Simulation summary

Compound & Symmetry & System & Theory & Remark & Result \\
\hline
hexagonal intermetallic WRu$_{3}$Co$_{2}$ & P-6m2, hexagonal & - & LDA & - & D(E) averaged from about 0.2 eV below to about 0.2 eV above E$_{F}$ 1.155 states/eV per atom; spin polarization near the Fermi level 0.98 %; largest local spin magnetic moment μ$_{spin}$ 1.035 Bohr magnetons \\
tetragonal Ge$_{2}$SiC & P-4m2, tetragonal & - & TASK & - & D(E) averaged from about 0.2 eV below to about 0.2 eV above E$_{F}$ 0.026 states/eV per atom \\
Ni5AgSn2 & Amm2 & - & optB88-vdW & - & D(E) averaged from about 0.2 eV below to about 0.2 eV above E$_{F}$ 0.623 states/eV per atom \\
cubic intermetallic TaCu$_{2}$In & Fm-3m, cubic & same cell size and shape as TaOs$_{2}$In & LDA & - & D(E) averaged from about 0.2 eV below to about 0.2 eV above E$_{F}$ 0.532 states/eV per atom; Fermi velocity averaged over the Fermi surface 3.390 10⁵ m/s \\
orthorhombic sodium ozonide & Imm2, orthorhombic & - & GGA-PBEsol & - & D(E) averaged from about 0.2 eV below to about 0.2 eV above E$_{F}$ 0.362 states/eV per atom; Fermi velocity averaged over the Fermi surface 2.104 10⁵ m/s \\
orthorhombic intermetallic MnIr & Pmma, orthorhombic & - & r²SCAN & not the ground state; doubtful & D(E) averaged from about 0.2 eV below to about 0.2 eV above E$_{F}$ 0.807 states/eV per atom; Fermi velocity averaged over the Fermi surface 4.002 10⁵ m/s \\
cubic intermetallic PdIn & P2$_{1}$3, cubic & - & r2SCAN+SOC & - & D(E) averaged from about 0.2 eV below to about 0.2 eV above E$_{F}$ 0.275 states/eV per atom \\
hexagonal molybdenum monophosphide & P-6m2, hexagonal & +1% (11-20) biaxial strain & BLYP & - & D(E) averaged from about 0.2 eV below to about 0.2 eV above E$_{F}$ 0.463 states/eV per atom; Fermi velocity averaged over the Fermi surface 5.352 10⁵ m/s; directionally averaged bare plasma frequency 5.001 eV; orientation-averaged ρλ product 11.77 10⁻¹⁶ Ω m²; strain energy per atom 3.757 meV atom⁻¹; mean in-plane stress (negative in compression) 3.915 GPa \\
Heusler Fe$_{2}$MnSi & - & -1.5% strain applied along the [001] axis & MS0 & - & D(E) averaged from about 0.2 eV below to about 0.2 eV above E$_{F}$ 0.364 states/eV per atom; Fermi velocity averaged over the Fermi surface 2.148 10⁵ m/s; spin polarization near the Fermi level 99.97 %; largest local spin magnetic moment μ$_{spin}$ 2.556 Bohr magnetons; strain energy per atom -26.31 meV atom⁻¹; σ (uniaxial, tension positive) 2.384 GPa \\
YAu & Cmcm & - & r²SCAN & - & D(E) averaged from about 0.2 eV below to about 0.2 eV above E$_{F}$ 0.705 states/eV per atom; Fermi velocity averaged over the Fermi surface 3.832 10⁵ m/s \\
rhombohedral intermetallic Cr$_{3}$Bi$_{2}$ & R-3m, rhombohedral & - & r²SCAN & - & D(E) averaged from about 0.2 eV below to about 0.2 eV above E$_{F}$ 0.654 states/eV per atom \\
rhombohedral potassium sodium lithium antimonide (KNaLiSb) & R3m, rhombohedral & same cell size and shape as KNaLiAs & PBEsol+D3(BJ) & - & D(E) averaged from about 0.2 eV below to about 0.2 eV above E$_{F}$ 0.064 states/eV per atom \\
tetragonal lanthanum copper nitride (La$_{3}$CuN$_{3}$) & P4/mmm, tetragonal & - & r²SCAN & - & D(E) averaged from about 0.2 eV below to about 0.2 eV above E$_{F}$ 0.203 states/eV per atom \\
tetragonal intermetallic LuScZnIn & I4/mmm, tetragonal & - & r2SCAN+SOC & - & D(E) averaged from about 0.2 eV below to about 0.2 eV above E$_{F}$ 0.621 states/eV per atom \\
tetragonal intermetallic NbZn$_{2}$Ga & P4/mmm, tetragonal & -0.75% strain applied along the [100] axis & LAK & - & D(E) averaged from about 0.2 eV below to about 0.2 eV above E$_{F}$ 0.190 states/eV per atom; Fermi velocity averaged over the Fermi surface 8.170 10⁵ m/s \\
Sc2TeS & P63/mmc & on the lattice of Y2TeS & r²SCAN & - & D(E) averaged from about 0.2 eV below to about 0.2 eV above E$_{F}$ 0.466 states/eV per atom \\
cubic intermetallic IrAgCuGa & F-43m, cubic & same cell size and shape as IrPdCuGa & MS0 & - & D(E) averaged from about 0.2 eV below to about 0.2 eV above E$_{F}$ 0.346 states/eV per atom; Fermi velocity averaged over the Fermi surface 7.703 10⁵ m/s \\
orthorhombic yttrium gold germanide (Y$_{2}$AuGe) & Amm2, orthorhombic & - & r2SCAN+rVV10 & - & D(E) averaged from about 0.2 eV below to about 0.2 eV above E$_{F}$ 0.358 states/eV per atom; Fermi velocity averaged over the Fermi surface 4.084 10⁵ m/s \\
hexagonal intermetallic Mg$_{3}$Sc$_{3}$Au$_{2}$ & P-62m, hexagonal & - & r²SCAN & - & D(E) averaged from about 0.2 eV below to about 0.2 eV above E$_{F}$ 0.751 states/eV per atom \\
orthorhombic palladium nickel silicide (PdNi$_{3}$Si$_{4}$) & Amm2, orthorhombic & (100) biaxial strain, ε$_{∥}$ = +2%, ε$_{⊥}$ = 0 & r2SCAN+rVV10 & - & D(E) averaged from about 0.2 eV below to about 0.2 eV above E$_{F}$ 0.271 states/eV per atom; strain energy per atom 12.02 meV atom⁻¹; mean in-plane stress (negative in compression) 7.548 GPa \\
W3Mo3Al2 & P-4m2 & - & GGA-PBEsol & - & D(E) averaged from about 0.2 eV below to about 0.2 eV above E$_{F}$ 0.871 states/eV per atom; G$_{Hill}$ 72.84 GPa; Young's modulus E in the Hill approximation 198.9 GPa; single-crystal elastic constant C11 402.3 GPa; single-crystal elastic constant C12 118.5 GPa; single-crystal elastic constant C13 222.7 GPa \\
cubic magnesium copper carbide (Mg$_{2}$Cu$_{6}$C) & Fm-3m, cubic & - & r²SCAN & doubtful & D(E) averaged from about 0.2 eV below to about 0.2 eV above E$_{F}$ 0.321 states/eV per atom \\
rhombohedral Sn$_{2}$Cd$_{2}$SeTe$_{3}$ & R3m, rhombohedral & - & GGA-PBEsol & - & D(E) averaged from about 0.2 eV below to about 0.2 eV above E$_{F}$ 0.149 states/eV per atom \\
hexagonal ZnHf$_{4}$GeC$_{2}$ & P-6m2, hexagonal & same cell size and shape as Hf$_{4}$AuGeC$_{2}$ & GGA-PBEsol & doubtful: the average over energy may be far from the value at the Fermi level itself, and can even change the other way & D(E) averaged from about 0.2 eV below to about 0.2 eV above E$_{F}$ 0.466 states/eV per atom \\
rhombohedral intermetallic V$_{4}$Pt & R-3m, rhombohedral & - & r²SCAN & - & D(E) averaged from about 0.2 eV below to about 0.2 eV above E$_{F}$ 0.943 states/eV per atom; directionally averaged bare plasma frequency 4.225 eV; Drude plasma frequency for light polarized in the basal plane 4.036 eV; orientation-averaged ρλ product 9.895 10⁻¹⁶ Ω m²; product of resistivity and electron mean free path in the ab plane 10.87 10⁻¹⁶ Ω m²; ρλ along the c-axis 8.386 10⁻¹⁶ Ω m² \\
trigonal intermetallic CaNi$_{2}$AgZn$_{2}$ & P-3m1, trigonal & - & GGA-PBEsol & - & D(E) averaged from about 0.2 eV below to about 0.2 eV above E$_{F}$ 0.500 states/eV per atom; G$_{Hill}$ 34.39 GPa; Young's modulus E in the Hill approximation 89.90 GPa; single-crystal elastic constant C11 167.3 GPa; single-crystal elastic constant C12 83.39 GPa; single-crystal elastic constant C13 50.09 GPa \\
Ba2As & I4/mmm & -1.5% biaxial strain in the (100) plane & GGA-PBEsol & - & D(E) averaged from about 0.2 eV below to about 0.2 eV above E$_{F}$ 0.614 states/eV per atom; strain energy per atom 4.152 meV atom⁻¹; mean in-plane stress (negative in compression) -1.262 GPa \\
tetragonal intermetallic Y$_{3}$Co$_{2}$Ga & P4/mmm, tetragonal & - & LDA & - & D(E) averaged from about 0.2 eV below to about 0.2 eV above E$_{F}$ 0.678 states/eV per atom; spin polarization near the Fermi level 2.17 %; largest local spin magnetic moment μ$_{spin}$ 0.554 Bohr magnetons \\
trigonal tantalum niobium tungsten carbide (TaNb$_{3}$W$_{2}$C$_{3}$) & P3m1, trigonal & - & r²SCAN & - & D(E) averaged from about 0.2 eV below to about 0.2 eV above E$_{F}$ 0.365 states/eV per atom \\
rhombohedral zirconium(IV) telluride & R-3m, rhombohedral & +1% (0001) biaxial strain & r2SCAN+D3(BJ) & - & D(E) averaged from about 0.2 eV below to about 0.2 eV above E$_{F}$ 0.183 states/eV per atom; Fermi velocity averaged over the Fermi surface 3.934 10⁵ m/s; strain energy per atom 1.706 meV atom⁻¹; mean in-plane stress (negative in compression) 0.859 GPa \\
Nb6IrAl & Pm-3 & on the lattice of W6IrAl & HSE & - & D(E) averaged from about 0.2 eV below to about 0.2 eV above E$_{F}$ 0.653 states/eV per atom \\
ZnCu3 & Fm-3m & - & rSCAN & - & D(E) averaged from about 0.2 eV below to about 0.2 eV above E$_{F}$ 0.278 states/eV per atom; Fermi velocity averaged over the Fermi surface 12.25 10⁵ m/s \\